Relaxed structures from a DFT study of these cases:
- MoCl5 adsorbed on a full inhibitor layer of (dimethylamino)trimethylsilane (bound by SiMe3(NMe2) + H* → SiC3H9* + C2H7N; 3.1 per nm²) on hydroxylated monoclinic HfO2(-111), with 2.3 terminal OH and 2.3 bridging OH per nm²
- the reaction O-H* + MoCl5 → O-MoCl4* + HCl at a full inhibitor layer of (dimethylamino)trimethylsilane (bound by SiMe3(NMe2) + H* → SiC3H9* + C2H7N; 3.1 per nm²) on hydroxylated monoclinic HfO2(-111), with 2.3 terminal OH and 2.3 bridging OH per nm²
- the reaction MoCl5 → MoCl4* + Cl* at a full inhibitor layer of (dimethylamino)trimethylsilane (bound by SiMe3(NMe2) + H* → SiC3H9* + C2H7N; 3.1 per nm²) on hydroxylated monoclinic HfO2(-111), with 2.3 terminal OH and 2.3 bridging OH per nm²
- the reaction O-[C3H9Si]* + MoCl5 → O-MoCl4* + [C3H9Si]Cl at a full inhibitor layer of (dimethylamino)trimethylsilane (bound by SiMe3(NMe2) + H* → SiC3H9* + C2H7N; 3.1 per nm²) on hydroxylated monoclinic HfO2(-111), with 2.3 terminal OH and 2.3 bridging OH per nm²
- MoCl5 adsorbed on a full inhibitor layer of (dimethylamino)trimethylsilane (bound by SiMe3(NMe2) + H* → SiC3H9* + C2H7N; 3.1 per nm²), less one molecule per cell, on hydroxylated monoclinic HfO2(-111), with 2.3 terminal OH and 2.3 bridging OH per nm²
- the reaction O-H* + MoCl5 → O-MoCl4* + HCl at a full inhibitor layer of (dimethylamino)trimethylsilane (bound by SiMe3(NMe2) + H* → SiC3H9* + C2H7N; 3.1 per nm²), less one molecule per cell, on hydroxylated monoclinic HfO2(-111), with 2.3 terminal OH and 2.3 bridging OH per nm²
- the reaction O-[C3H9Si]* + MoCl5 → O-MoCl4* + [C3H9Si]Cl at a full inhibitor layer of (dimethylamino)trimethylsilane (bound by SiMe3(NMe2) + H* → SiC3H9* + C2H7N; 3.1 per nm²), less one molecule per cell, on hydroxylated monoclinic HfO2(-111), with 2.3 terminal OH and 2.3 bridging OH per nm²

They can include metastable forms and reference structures, such as a clean host or a free molecule. Learned potentials proposed many of the starting structures, and made any amorphous part.

A slab (C9H36Hf36O78Si3), relaxed in r2SCAN+rVV10 with the first 45 atoms held:
162
Lattice="11.8704 0 0 -4.9449 11.0328 0 0 0 27.5" pbc="T T F"
H 5.751 0.775 6.004
H 0.148 4.439 6
H 6.411 8.122 6.001
O 6.536 0.742 6.556
O 0.933 4.409 6.553
O 7.196 8.091 6.554
H 7.313 2.317 6.789
H 1.708 5.995 6.787
H -3.897 9.674 6.787
O 7.827 3.063 7.194
O 2.221 6.74 7.193
O -3.384 10.418 7.194
O 10.59 0.437 7.717
O 4.985 4.115 7.717
O -0.62 7.793 7.717
O 4.18 0.523 7.891
O -1.425 4.201 7.891
O 4.84 7.878 7.891
O 1.743 1.992 8.309
Hf 9.5 2.307 8.263
O 8.008 5.67 8.308
Hf 3.895 5.984 8.263
O 2.403 9.348 8.307
Hf -1.71 9.662 8.263
Hf 6.26 0.164 8.485
O 8.253 0.694 8.528
Hf 3.756 2.563 8.468
Hf 0.655 3.841 8.484
O 2.648 4.372 8.528
Hf -1.849 6.241 8.467
Hf 6.92 7.519 8.484
O -2.957 8.05 8.527
Hf 4.416 9.918 8.467
Hf 0.508 0.409 8.787
Hf 6.774 4.087 8.787
Hf 1.168 7.764 8.787
O 5.817 2.115 9.188
O 0.213 5.793 9.187
O 6.478 9.47 9.187
O -0.555 2.245 9.378
O 5.71 5.923 9.378
O 0.105 9.6 9.378
O 8.502 3.201 9.728
O 2.897 6.879 9.728
O -2.708 10.556 9.728
O 3.708 2.788 10.43
O -1.907 6.454 10.434
O 4.372 10.145 10.439
O 6.625 0.143 10.801
O 1.011 3.837 10.779
O 7.285 7.522 10.798
O 6.473 3.981 10.938
O 0.863 7.661 10.945
O 0.202 0.295 10.952
Hf 5.499 1.978 11.292
Hf -0.11 5.655 11.288
Hf 6.15 9.335 11.297
Hf 5.997 5.968 11.539
O 4.876 7.767 11.549
O 4.224 0.418 11.56
Hf -0.262 2.286 11.551
O -1.388 4.087 11.584
Hf 0.38 9.643 11.588
O 9.642 1.66 11.733
O 4.036 5.371 11.712
O -1.594 9.039 11.693
Hf -2.691 10.875 11.736
Hf 8.516 3.484 11.751
Hf 2.903 7.183 11.754
Hf 8.356 0.101 12.006
Hf 2.757 3.809 11.978
Hf -2.843 7.47 11.999
O 1.782 1.822 12.329
O 8.031 5.462 12.348
O 2.415 9.152 12.371
O 7.237 1.95 12.511
O 1.633 5.638 12.499
O -3.967 9.316 12.552
O 4.557 3.002 12.834
O -1.07 6.652 12.842
O 5.155 10.215 12.891
O -0.227 2.637 13.558
O 6.053 6.381 13.566
O 0.372 9.936 13.619
O -2.319 10.944 13.84
O 8.802 3.532 13.92
O 3.224 7.217 13.918
O 2.447 3.689 14.079
O -3.209 7.329 14.107
O 3.077 11.021 14.115
Hf 1.503 1.698 14.487
Hf 7.769 5.375 14.481
Hf 2.109 9.053 14.511
O 0.199 0.15 14.633
Hf -3.538 9.377 14.718
O 5.582 1.379 14.771
Hf 7.582 1.923 14.812
Hf 4.514 3.223 14.791
O 0.021 5.051 14.762
Hf 2.022 5.615 14.813
Hf -1.092 6.855 14.804
Hf 5.17 10.589 14.839
Hf -1.25 3.471 15.031
O 6.525 3.787 15.011
O 0.933 7.438 15.002
Hf 5.023 7.18 15.055
O -1.498 8.816 15.222
O 6.412 8.799 15.156
Hf -0.691 10.839 15.151
O 9.702 1.56 15.346
O 4.122 5.284 15.373
O 3.285 1.753 15.562
O -2.341 5.32 15.567
O 3.931 9.012 15.551
O 0.429 2.674 16.113
O 6.637 6.268 16.15
O 1.051 10.051 16.159
O -2.863 10.506 16.387
H 0.955 3.396 16.519
H 1.574 10.777 16.556
H 6.336 5.507 16.661
O 7.365 1.494 16.762
O 1.789 5.123 16.752
H 11.274 0.719 17.272
H 0.006 7.685 17.478
H 6.062 9.989 17.519
H 9.054 3.995 17.631
H 2.976 7.87 17.719
H -0.885 6.167 17.805
Si -3.439 10.595 17.924
C 6.575 10.885 17.891
H 10.05 2.552 17.968
H 6.056 3.966 18.132
C -0.063 6.813 18.138
Si 1.561 5.875 18.183
H -3.614 8.145 18.243
H 2.267 1.887 18.253
Si 7.636 2.053 18.269
C 9.176 3.126 18.29
H 3.929 6.549 18.431
C 2.968 7.075 18.473
H 5.234 2.521 18.72
H 3.469 0.734 18.838
C 2.396 0.949 18.795
C 6.164 3.093 18.786
H -2.059 8.745 18.818
C -3.127 8.967 18.781
H 11.129 0.043 18.894
H 3.66 10.952 19.04
H -0.342 7.182 19.128
H 9.39 3.521 19.287
H 0.712 3.862 19.349
C 7.826 0.59 19.411
H 2.904 7.564 19.449
H 6.896 0.017 19.462
C 1.502 4.595 19.539
H 2.447 4.051 19.611
H 2.047 1.091 19.821
H 6.253 3.466 19.809
H -3.51 8.964 19.805
H 8.092 0.886 20.429
H 1.303 5.052 20.512

A slab (C9Cl5H36Hf36MoO78Si3, net moment 1 μB), relaxed in r2SCAN+rVV10 with the first 45 atoms held:
168
Lattice="11.8704 0 0 -4.9449 11.0328 0 0 0 30" pbc="T T F"
H 5.751 0.775 6.004
H 0.148 4.439 6
H 6.411 8.122 6.001
O 6.536 0.742 6.556
O 0.933 4.409 6.553
O 7.196 8.091 6.554
H 7.313 2.317 6.789
H 1.708 5.995 6.787
H -3.897 9.674 6.787
O 7.827 3.063 7.194
O 2.221 6.74 7.193
O -3.384 10.418 7.194
O 10.59 0.437 7.717
O 4.985 4.115 7.717
O -0.62 7.793 7.717
O 4.18 0.523 7.891
O -1.425 4.201 7.891
O 4.84 7.878 7.891
O 1.743 1.992 8.309
Hf 9.5 2.307 8.263
O 8.008 5.67 8.308
Hf 3.895 5.984 8.263
O 2.403 9.348 8.307
Hf -1.71 9.662 8.263
Hf 6.26 0.164 8.485
O 8.253 0.694 8.528
Hf 3.756 2.563 8.468
Hf 0.655 3.841 8.484
O 2.648 4.372 8.528
Hf -1.849 6.241 8.467
Hf 6.92 7.519 8.484
O -2.957 8.05 8.527
Hf 4.416 9.918 8.467
Hf 0.508 0.409 8.787
Hf 6.774 4.087 8.787
Hf 1.168 7.764 8.787
O 5.817 2.115 9.188
O 0.213 5.793 9.187
O 6.478 9.47 9.187
O -0.555 2.245 9.378
O 5.71 5.923 9.378
O 0.105 9.6 9.378
O 8.502 3.201 9.729
O 2.897 6.879 9.728
O -2.708 10.556 9.728
O 3.699 2.784 10.431
O -1.904 6.445 10.43
O 4.369 10.12 10.44
O 6.616 0.153 10.796
O 1.01 3.828 10.781
O 7.277 7.521 10.811
O 6.462 3.978 10.936
O 0.854 7.658 10.948
O 0.212 0.29 10.95
Hf 5.493 1.984 11.289
Hf -0.106 5.648 11.293
Hf 6.14 9.338 11.295
Hf -0.264 2.282 11.546
O 4.215 0.419 11.57
O -1.382 4.076 11.592
Hf 5.988 5.962 11.575
O 4.886 7.768 11.628
Hf 0.385 9.645 11.597
O 9.635 1.661 11.677
Hf 8.514 3.461 11.732
O 4.027 5.369 11.693
Hf 2.893 7.174 11.749
O -1.599 9.03 11.698
Hf -2.674 10.871 11.744
Hf 8.353 0.118 11.998
Hf 2.751 3.814 11.991
Hf -2.83 7.447 11.975
O 1.775 1.811 12.334
O 8.044 5.44 12.307
O 2.442 9.156 12.33
O 7.226 1.955 12.505
O 1.625 5.639 12.488
O -3.97 9.31 12.566
O 4.549 2.998 12.839
O -1.094 6.597 12.856
O 5.228 10.324 12.877
O -0.26 2.578 13.578
O 6.039 6.24 13.632
O 0.369 9.939 13.596
O 8.81 3.501 13.897
O 3.214 7.19 13.922
O -2.389 10.932 13.914
O 8.023 0.017 14.07
O 2.406 3.71 14.078
O -3.245 7.269 14.07
Hf 7.805 5.308 14.398
Hf 1.489 1.693 14.476
Hf 2.071 9.069 14.454
Hf -3.592 9.291 14.641
Hf 4.499 3.231 14.795
Hf -1.116 6.871 14.824
O 0.874 7.457 14.831
Hf 5.168 10.579 14.837
O 5.59 1.404 14.869
Hf 7.576 1.901 14.857
O 0.03 5.044 14.891
Hf 2.007 5.64 14.859
O 0.283 0.064 15.004
O 6.329 8.707 14.967
Hf -1.262 3.458 15.061
O 6.547 3.785 15.061
Hf 4.932 7.192 15.072
O -1.626 8.844 15.174
O 9.71 1.555 15.327
O 4.133 5.221 15.339
Hf -0.684 10.866 15.26
O 3.903 9.058 15.432
O 3.226 1.794 15.51
O -2.363 5.289 15.54
O 0.431 2.639 16.119
O 1.145 10.006 16.093
O 6.723 6.089 16.31
H 6.242 5.231 16.36
H 0.96 3.251 16.648
H 1.64 10.706 16.565
O 7.481 1.358 16.798
O 1.937 5.688 16.841
H -0.195 7.868 17.045
O -1.488 10.687 17.072
H -1.167 6.323 17.216
H 10.566 0.074 17.356
Cl -3.642 8.325 17.365
H 9.075 3.718 17.544
Cl 4.67 7.409 17.649
H 10.534 2.669 17.652
C -0.444 7.009 17.678
H 4.238 9.999 17.657
C 4.745 10.906 17.989
H 0.926 1.084 18.084
Si 8.517 1.337 18.074
H 3.519 2.719 18.087
C 9.556 2.898 18.089
H 5.083 1.888 18.173
Si 1.127 6.13 18.193
Mo 6.89 6.651 18.303
H -0.973 7.433 18.532
Si 3.232 0.296 18.554
C 4.092 1.963 18.631
Cl 6.108 4.507 18.588
H 0.248 3.819 18.656
H 2.22 8.285 18.82
C 1.411 0.539 18.898
H -4.043 10.61 19.008
H 5.161 10.686 18.977
H 9.744 3.276 19.095
C 0.786 4.594 19.203
C 1.989 7.342 19.321
Cl 8.781 5.936 19.358
H 1.732 4.163 19.543
H 0.011 9.837 19.523
H 6.902 0.286 19.63
C 7.545 1.17 19.655
H 4.222 2.31 19.66
H 1.257 1.106 19.821
H 6.91 2.038 19.841
H 2.906 6.955 19.765
C -0.984 10.17 19.828
H -1.611 9.28 19.934
H 0.194 4.831 20.091
H 1.292 7.567 20.135
Cl 6.261 7.771 20.159
H 8.221 1.062 20.507
H -0.899 10.638 20.812

A slab (C9Cl5H36Hf36MoO78Si3, net moment 1 μB), relaxed in r2SCAN+rVV10 with the first 45 atoms held:
168
Lattice="11.8704 0 0 -4.9449 11.0328 0 0 0 30" pbc="T T F"
H 5.751 0.775 6.004
H 0.148 4.439 6
H 6.411 8.122 6.001
O 6.536 0.742 6.556
O 0.933 4.409 6.553
O 7.196 8.091 6.554
H 7.313 2.317 6.789
H 1.708 5.995 6.787
H -3.897 9.674 6.787
O 7.827 3.063 7.194
O 2.221 6.74 7.193
O -3.384 10.418 7.194
O 10.59 0.437 7.717
O 4.985 4.115 7.717
O -0.62 7.793 7.717
O 4.18 0.523 7.891
O -1.425 4.201 7.891
O 4.84 7.878 7.891
O 1.743 1.992 8.309
Hf 9.5 2.307 8.263
O 8.008 5.67 8.308
Hf 3.895 5.984 8.263
O 2.403 9.348 8.307
Hf -1.71 9.662 8.263
Hf 6.26 0.164 8.485
O 8.253 0.694 8.528
Hf 3.756 2.563 8.468
Hf 0.655 3.841 8.484
O 2.648 4.372 8.528
Hf -1.849 6.241 8.467
Hf 6.92 7.519 8.484
O -2.957 8.05 8.527
Hf 4.416 9.918 8.467
Hf 0.508 0.409 8.787
Hf 6.774 4.087 8.787
Hf 1.168 7.764 8.787
O 5.817 2.115 9.188
O 0.213 5.793 9.187
O 6.478 9.47 9.187
O -0.555 2.245 9.378
O 5.71 5.923 9.378
O 0.105 9.6 9.378
O 8.502 3.201 9.729
O 2.897 6.879 9.728
O -2.708 10.556 9.728
O 3.707 2.806 10.432
O -1.906 6.454 10.433
O 4.373 10.129 10.441
O 6.616 0.153 10.795
O 1.022 3.837 10.786
O 7.283 7.523 10.806
O 6.47 3.986 10.943
O 0.857 7.659 10.943
O 0.205 0.286 10.955
Hf 5.478 1.995 11.314
Hf -0.104 5.646 11.28
Hf 6.155 9.335 11.304
O 4.208 0.417 11.549
Hf -0.256 2.287 11.538
O -1.381 4.079 11.573
Hf 5.993 5.97 11.563
O 4.879 7.77 11.584
Hf 0.376 9.653 11.573
O 9.644 1.651 11.696
Hf 8.519 3.462 11.736
O 4.038 5.384 11.729
Hf 2.892 7.19 11.745
O -1.602 9.03 11.685
Hf -2.693 10.859 11.741
Hf 8.349 0.109 11.99
Hf 2.779 3.807 12.012
Hf -2.845 7.472 12
O 1.781 1.814 12.325
O 8.05 5.45 12.326
O 2.404 9.169 12.343
O 7.238 1.947 12.505
O 1.634 5.647 12.507
O -3.978 9.3 12.595
O -1.082 6.621 12.834
O 4.534 2.983 12.862
O 5.187 10.243 12.901
O -0.249 2.592 13.555
O 6.101 6.39 13.612
O 0.355 9.963 13.595
O -2.353 10.913 13.846
O 8.852 3.502 13.884
O 3.199 7.281 13.899
O 8.017 0.009 14.079
O 2.416 3.691 14.113
O -3.207 7.304 14.119
Hf 7.818 5.316 14.405
Hf 1.503 1.69 14.456
Hf 2.063 9.093 14.48
O 0.236 0.108 14.79
O 5.576 1.388 14.808
Hf 7.552 1.902 14.821
O 6.551 3.787 14.83
O 0.023 5.035 14.812
Hf 2.008 5.644 14.816
Hf -1.098 6.831 14.781
Hf -3.516 9.358 14.779
Hf 5.175 10.599 14.843
Hf 4.491 3.239 14.898
O 0.9 7.454 14.935
Hf -1.251 3.44 15.036
Hf 4.939 7.218 15.015
O 4.112 5.343 15.198
O -1.49 8.792 15.174
Hf -0.712 10.852 15.171
O 6.419 8.743 15.253
O 9.702 1.545 15.378
O 3.248 1.725 15.507
O 3.91 9.065 15.487
O -2.352 5.272 15.568
O 0.424 2.64 16.101
O 1.035 10.058 16.127
O 6.608 5.946 16.346
H 0.945 3.342 16.524
H 6.023 5.126 16.503
O -2.579 10.509 16.484
H 1.554 10.82 16.483
O 7.373 1.303 16.746
O 1.883 5.364 16.787
H 11.582 0.609 17.442
Cl 5.035 3.656 17.421
Cl -3.195 7.634 17.491
H 0.038 7.842 17.686
H 2.221 2.471 17.805
H -1.045 5.033 17.785
Cl 4.625 7.309 17.777
H 6.664 9.901 17.768
H 4.349 10.164 17.833
H 9.097 3.346 17.945
H 1.725 8.186 17.937
Si -2.975 10.988 18.023
H 10.24 2.016 18.076
C -4.836 10.871 18.109
Mo 6.797 6.675 18.211
Si 7.933 1.187 18.28
Si 1.294 5.758 18.262
C 0.898 7.581 18.312
C 2.497 1.679 18.492
C 9.316 2.423 18.49
H 3.58 1.735 18.62
H -0.149 3.751 18.616
C -0.3 4.831 18.563
H 2.813 9.781 18.6
C 3.639 10.495 18.589
H -1.122 9.601 18.914
H 11.579 0.012 19.11
Cl 7.441 4.905 19.299
H 0.677 7.906 19.333
C -2.075 9.957 19.316
H 5.801 0.648 19.381
H 3.029 4.398 19.39
C 6.577 1.403 19.548
H 2.049 1.892 19.47
H 6.089 2.376 19.528
H 9.514 2.696 19.529
H -0.743 5.141 19.515
C 2.477 5.306 19.639
H 4.139 10.44 19.56
H -2.622 9.09 19.686
H 3.202 6.094 19.849
Cl 6.606 8.02 20.046
H -1.846 10.593 20.175
H 6.984 1.23 20.549
H 1.918 5.123 20.561

A slab (C9H36Hf36O78Si3), relaxed in r2SCAN+rVV10 with the first 45 atoms held:
162
Lattice="11.8704 0 0 -4.9449 11.0328 0 0 0 27.5" pbc="T T F"
H 5.751 0.775 6.004
H 0.148 4.439 6
H 6.411 8.122 6.001
O 6.536 0.742 6.556
O 0.933 4.409 6.553
O 7.196 8.091 6.554
H 7.313 2.317 6.789
H 1.708 5.995 6.787
H -3.897 9.674 6.787
O 7.827 3.063 7.194
O 2.221 6.74 7.193
O -3.384 10.418 7.194
O 10.59 0.437 7.717
O 4.985 4.115 7.717
O -0.62 7.793 7.717
O 4.18 0.523 7.891
O -1.425 4.201 7.891
O 4.84 7.878 7.891
O 1.743 1.992 8.309
Hf 9.5 2.307 8.263
O 8.008 5.67 8.308
Hf 3.895 5.984 8.263
O 2.403 9.348 8.307
Hf -1.71 9.662 8.263
Hf 6.26 0.164 8.485
O 8.253 0.694 8.528
Hf 3.756 2.563 8.468
Hf 0.655 3.841 8.484
O 2.648 4.372 8.528
Hf -1.849 6.241 8.467
Hf 6.92 7.519 8.484
O -2.957 8.05 8.527
Hf 4.416 9.918 8.467
Hf 0.508 0.409 8.787
Hf 6.774 4.087 8.787
Hf 1.168 7.764 8.787
O 5.817 2.115 9.188
O 0.213 5.793 9.187
O 6.478 9.47 9.187
O -0.555 2.245 9.378
O 5.71 5.923 9.378
O 0.105 9.6 9.378
O 8.502 3.201 9.728
O 2.897 6.879 9.728
O -2.708 10.556 9.728
O 3.707 2.781 10.434
O -1.906 6.467 10.438
O 4.368 10.138 10.433
O 6.618 0.149 10.789
O 1.012 3.832 10.783
O 7.283 7.507 10.789
O 0.204 0.298 10.947
O 6.476 3.981 10.941
O 0.862 7.656 10.94
Hf 5.493 1.976 11.295
Hf -0.121 5.662 11.297
Hf 6.159 9.329 11.294
Hf -0.262 2.284 11.543
Hf 6.002 5.964 11.539
O 4.222 0.415 11.595
O -1.389 4.092 11.582
O 4.881 7.764 11.576
Hf 0.388 9.637 11.553
O 9.637 1.673 11.712
Hf 8.514 3.492 11.748
O 4.032 5.36 11.693
Hf 2.907 7.17 11.745
O -1.583 9.038 11.693
Hf -2.7 10.845 11.754
Hf 8.362 0.111 11.989
Hf 2.757 3.804 11.982
Hf -2.852 7.483 12.017
O 1.787 1.801 12.339
O 2.43 9.146 12.345
O 8.044 5.475 12.354
O 7.237 1.951 12.508
O 1.63 5.631 12.5
O -3.974 9.305 12.519
O 4.555 2.999 12.848
O -1.071 6.67 12.861
O 5.171 10.268 12.86
O -0.235 2.636 13.551
O 6.039 6.312 13.565
O 0.396 9.933 13.582
O 8.802 3.538 13.914
O 3.222 7.189 13.905
O -2.363 10.897 13.923
O 2.439 3.675 14.089
O -3.193 7.349 14.144
O 3.084 11.018 14.093
Hf 1.492 1.7 14.472
Hf 7.765 5.371 14.487
Hf 2.144 9.033 14.48
O 0.203 0.156 14.732
O 5.611 1.39 14.777
Hf 7.608 1.93 14.807
Hf 4.506 3.21 14.807
O 0.007 5.072 14.768
Hf 2.009 5.612 14.812
Hf -1.103 6.885 14.83
Hf 5.163 10.57 14.81
Hf -3.582 9.359 14.858
Hf -1.252 3.48 15.029
O 6.527 3.779 15.023
Hf 5.012 7.159 15.034
O 0.928 7.45 14.976
O 6.324 8.759 14.964
Hf -0.591 10.822 15.078
O 9.705 1.566 15.324
O -1.486 8.885 15.34
O 4.107 5.246 15.373
O 3.918 8.993 15.537
O 3.27 1.684 15.568
O -2.344 5.321 15.568
O 0.441 2.697 16.097
O 6.631 6.286 16.144
O 1.137 10.043 16.098
H 0.964 3.414 16.509
H 1.637 10.784 16.501
H 6.356 5.547 16.698
O 7.426 1.441 16.758
O 1.777 5.187 16.763
O -3.569 9.841 16.77
H -0.288 7.529 17.322
H 10.334 0.008 17.567
H 3.921 0.416 17.714
H 10.402 2.772 17.736
H -1.081 5.963 17.706
H 8.959 3.833 17.755
H 2.568 8.035 17.764
H 3.931 10.044 17.813
H -0.625 9.707 17.854
C -0.321 6.685 18.024
Si 8.345 1.428 18.114
H 1.129 1.483 18.206
C 9.434 2.96 18.216
Si 1.381 5.907 18.173
C 4.476 10.924 18.165
Si -3.067 10.168 18.284
C -1.222 10.519 18.27
C 2.614 7.264 18.54
H 3.636 6.875 18.575
C 1.075 0.685 18.95
H -0.663 7.106 18.974
H -3.029 7.786 18.953
H 0.025 0.545 19.21
H 4.811 10.709 19.184
H 9.655 3.233 19.252
H 0.65 3.824 19.303
H -0.85 10.71 19.281
H 7.325 8.556 19.417
C -3.462 8.699 19.367
H 6.56 0.484 19.534
C 1.368 4.619 19.523
H 2.416 7.756 19.496
C 7.179 1.384 19.573
H 6.506 2.246 19.566
H 2.351 4.151 19.626
H 1.597 1.027 19.848
H -3.093 8.822 20.389
H 7.714 1.383 20.526
H 1.099 5.05 20.49

A slab (C9Cl4H35Hf36MoO78Si3, net moment 1 μB), relaxed in r2SCAN+rVV10 with the first 45 atoms held:
166
Lattice="11.8704 0 0 -4.9449 11.0328 0 0 0 30" pbc="T T F"
H 5.751 0.775 6.004
H 0.148 4.439 6
H 6.411 8.122 6.001
O 6.536 0.742 6.556
O 0.933 4.409 6.553
O 7.196 8.091 6.554
H 7.313 2.317 6.789
H 1.708 5.995 6.787
H -3.897 9.674 6.787
O 7.827 3.063 7.194
O 2.221 6.74 7.193
O -3.384 10.418 7.194
O 10.59 0.437 7.717
O 4.985 4.115 7.717
O -0.62 7.793 7.717
O 4.18 0.523 7.891
O -1.425 4.201 7.891
O 4.84 7.878 7.891
O 1.743 1.992 8.309
Hf 9.5 2.307 8.263
O 8.008 5.67 8.308
Hf 3.895 5.984 8.263
O 2.403 9.348 8.307
Hf -1.71 9.662 8.263
Hf 6.26 0.164 8.485
O 8.253 0.694 8.528
Hf 3.756 2.563 8.468
Hf 0.655 3.841 8.484
O 2.648 4.372 8.528
Hf -1.849 6.241 8.467
Hf 6.92 7.519 8.484
O -2.957 8.05 8.527
Hf 4.416 9.918 8.467
Hf 0.508 0.409 8.787
Hf 6.774 4.087 8.787
Hf 1.168 7.764 8.787
O 5.817 2.115 9.188
O 0.213 5.793 9.187
O 6.478 9.47 9.187
O -0.555 2.245 9.378
O 5.71 5.923 9.378
O 0.105 9.6 9.378
O 8.502 3.201 9.729
O 2.897 6.879 9.728
O -2.708 10.556 9.728
O 3.7 2.785 10.435
O -1.888 6.478 10.438
O 4.367 10.137 10.42
O 6.617 0.133 10.782
O 1.028 3.864 10.802
O 7.276 7.509 10.788
O 0.207 0.312 10.943
O 6.462 3.982 10.943
O 0.873 7.64 10.954
Hf 5.49 1.971 11.289
Hf -0.119 5.664 11.297
Hf 6.159 9.332 11.284
Hf -0.268 2.304 11.539
O -1.398 4.099 11.524
O 4.222 0.401 11.566
Hf 6 5.963 11.558
O 4.874 7.765 11.566
Hf 0.389 9.626 11.556
O 9.65 1.687 11.731
O 4.01 5.349 11.69
O -1.575 9.024 11.708
Hf -2.696 10.85 11.743
Hf 8.502 3.526 11.76
Hf 2.928 7.161 11.76
Hf 8.366 0.126 11.955
Hf 2.771 3.788 12.009
Hf -2.858 7.466 12.008
O 1.785 1.816 12.339
O 8.016 5.506 12.341
O 2.452 9.123 12.359
O 7.236 1.955 12.477
O -3.972 9.309 12.493
O 1.614 5.639 12.61
O 5.156 10.274 12.82
O 4.526 2.933 12.855
O -1.075 6.593 12.891
O -0.176 2.798 13.537
O 5.918 6.27 13.577
O 0.412 9.942 13.572
O 8.84 3.518 13.881
O -2.337 10.894 13.878
O 8.029 0.02 14.043
O 3.275 7.141 14.013
O -3.181 7.396 14.114
O 2.511 3.731 14.154
Hf 1.498 1.711 14.453
Hf 7.665 5.43 14.549
Hf 2.179 9.052 14.477
O 0.203 0.193 14.555
Hf 7.629 1.948 14.748
O 5.623 1.35 14.767
Hf 4.55 3.088 14.846
O 6.504 3.744 14.828
Hf 1.955 5.686 14.778
Hf -1.143 6.903 14.847
Hf -3.561 9.401 14.789
Hf 5.154 10.645 14.757
O 0.901 7.494 14.905
O 6.335 8.86 14.905
Hf -1.273 3.496 15.027
O 0.071 5.12 15.073
Hf -0.593 10.794 15.073
Hf 5.18 7.291 15.17
O 9.717 1.601 15.291
O -1.507 8.906 15.341
O 3.258 1.605 15.55
O -2.346 5.313 15.505
O 3.941 9.117 15.492
O 3.887 5.088 15.82
O 6.7 6.326 15.994
O 0.374 2.554 16.06
O 1.142 10.044 16.098
H 1.642 10.801 16.476
O 7.461 1.437 16.702
O -3.613 9.997 16.677
H 0.866 2.927 16.808
H -0.663 7.8 17.028
O 1.953 5.89 17.219
H -1.186 6.06 17.276
H 10.409 0.066 17.49
Cl 5.261 3.3 17.507
H 10.356 2.881 17.667
Mo 3.668 5.024 17.733
C -0.703 6.941 17.706
H 4.009 10.084 17.671
H 8.856 3.866 17.773
Cl 4.578 7.244 17.757
H 3.701 0.458 17.902
H -0.716 9.784 17.855
Si 8.373 1.427 18.067
C 4.541 10.951 18.067
C 9.395 3.005 18.184
H 1.946 8.848 18.17
Cl 2.282 3.256 18.336
Si -3.202 10.052 18.255
Si 0.962 6.589 18.427
H 8.393 7.57 18.356
C -1.379 10.496 18.351
H 0.44 1.132 18.517
H -1.354 7.264 18.521
C 1.705 8.191 19.006
C -3.653 8.41 19.032
H 4.859 10.697 19.08
C 0.831 0.367 19.191
H 9.641 3.249 19.221
H 7.146 8.409 19.252
H 6.545 0.47 19.424
H -1.031 10.592 19.384
C 7.253 1.294 19.554
H 0.081 4.597 19.638
H 2.595 8.058 19.621
H 0.948 8.695 19.616
H 6.671 2.203 19.719
H 6.916 10.997 19.757
H 1.5 0.862 19.899
Cl 4.309 5.21 19.946
C 0.651 5.489 19.899
H -3.13 8.221 19.974
H 1.544 5.183 20.441
H 7.833 1.095 20.459
H 0.037 6.09 20.579
